DFT results

When carborundum in Cmc2_1, no. 36 is calculated with DD-RSH-CAM, the computed E_g^dir − E_g (DD-RSH-CAM) is 0.00 eV. We ran DD-RSH-CAM with spin-orbit coupling on LiGe6(BF4)N6F6 in P21 and found that its computed E_g^dir − E_g (DD-RSH-CAM) is 0.01 eV. We ran DD-RSH-CAM with spin-orbit coupling on SiTe2 in I-42d and found that its computed E_g^dir − E_g (DD-RSH-CAM) is 0.61 eV. We ran DD-RSH-CAM with spin-orbit coupling on the sodium platinum oxide Na2PtO2 in Immm, no. 71 and found that its computed E_g^dir − E_g (DD-RSH-CAM) is 0.17 eV.